DFT results

BaCuBSe3 (C2/m) | DFT-LDA (remark: doubtful: it includes the strain energy of another functional's geometry) | energy of formation -0.66 eV/atom
CaPtCuSi2 (I-4m2) | GGA-PBEsol | energy of formation -0.71 eV/atom
Pt3In4 (Cmmm) | PET-OMAD-S (machine-learned potential) | energy of formation -0.40 eV/atom
SnSi5 (I-4m2) | r²SCAN | energy of formation 0.10 eV/atom
Hf2TiVN (P4/mmm) | MS-PBEl | energy of formation -0.64 eV/atom
LuScGe2 (Amm2) | MS-B86bl (remark: doubtful: it includes the strain energy of another functional's geometry) | energy of formation -0.85 eV/atom
ZrCu2Si2 (I4/mmm) | PET-OMat-S (machine-learned potential) | energy of formation -0.49 eV/atom
Ge5S4Se (I4/mmm) | DFT-LDA (remark: doubtful: it includes the strain energy of another functional's geometry) | energy of formation -0.32 eV/atom
BaSn2O3 (C2/c) | MACE-MPA-0 (machine-learned potential) | energy of formation -1.94 eV/atom
NaGeSb (R3m) | N12 | energy of formation -0.13 eV/atom
ordered MgSe0.5Te0.5 (P4/mmm) | r2SCAN+D3(BJ) | energy of formation -1.19 eV/atom
Pt3In2Cu (P-3m1) | GGA-PBEsol | energy of formation -0.13 eV/atom
RbKPdCl4 (Pmmm) | r²SCAN | energy of formation -1.63 eV/atom
BaCa2I5Br (Cm) | r²SCAN | energy of formation -2.13 eV/atom
ordered In0.5Ga0.5S (Pmn2_1) | GGA-PBEsol | energy of formation -0.56 eV/atom
ScMnNiPt (F-43m) | DFT-LDA | energy of formation -0.39 eV/atom
InGa3PSb3 (P3m1) | DFT-LDA (remark: doubtful: it includes the strain energy of another functional's geometry) | energy of formation -0.09 eV/atom
SrCa2Zr3N6 (C2/m) | vdW-DF2 | energy of formation -1.62 eV/atom
LaPtAsO (P4/nmm) | HSE (remark: doubtful: it includes the strain energy of another functional's geometry) | energy of formation -2.00 eV/atom
Mo2CoB2 (Immm) | GGA-PBEsol | energy of formation -0.56 eV/atom
YRhF6 (R-3) | GGA-PBEsol | energy of formation -2.78 eV/atom
ordered In0.2Ga0.2Al0.6Sb (Imm2) | PET-OMat-S (machine-learned potential) | energy of formation -0.13 eV/atom
Ir2PtCuAl2 (C2) | r2SCAN+rVV10 | energy of formation -0.51 eV/atom
Ta4ZrNbC2N4 (Cm) | MACE-MPA-0 (machine-learned potential) | energy of formation -0.79 eV/atom
CuNiSb2 (P-3m1) | vdW-DF-C09 | energy of formation -0.03 eV/atom
ZrMo2Se8 (P-3m1) | optB88-vdW | energy of formation -0.35 eV/atom
MgYSn2 (P4/mmm) | optB88-vdW | energy of formation -0.42 eV/atom
Ta2Co3Ni (R-3m) | DFT-LDA (remark: doubtful: it includes the strain energy of another functional's geometry) | energy of formation -0.29 eV/atom
ordered ZnS0.8Te0.2 (I-4m2) | vdW-DF3-opt2 (remark: doubtful: it includes the strain energy of another functional's geometry) | energy of formation -0.76 eV/atom
ScAs3Te6 (R3m) | r2SCAN+D3(BJ) | energy of formation -0.34 eV/atom
Nb2FePtSn2 (I-42d) | GGA-PBEsol | energy of formation -0.42 eV/atom
ordered PbS0.2Se0.4Te0.4 (I4mm) | HSE (remark: doubtful: it includes the strain energy of another functional's geometry) | energy of formation -0.51 eV/atom